First-principles data

formula	symmetry	functional	volume [A^3/atom]
Gd2Y3P4	R-3m	r²SCAN	25